Crystal	Case	Theory	Remark	Hf 4f7/2 binding energy shift relative to the substrate peak [eV]
fluorinated m-HfO2(-111) slab with 18.3 F atoms per nm² of surface	surface Hf atom (bonded to 3 O and 4 F, and to F of the adsorbate; 2.2 Å below the adsorbate-free surface's top heavy atom) beside intact adsorbed hexafluorobutadiene, areal coverage of 0.76 per square nanometer	PBEsol ΔSCF on r2SCAN+rVV10 geometries	its lab check passed, but had no case like this; the surface is metastable, as it has a lower form; less sure, as electrons probably drifted into a level that the hole pulls down; less sure for a transition metal in a compound	0.99